DFT results

Q: What does PBEsol give for a 2D sheet of AlTaTe$_4$?
A: The average DOS within approximately ±0.4 eV of the Fermi level is 0.360 states/eV per atom.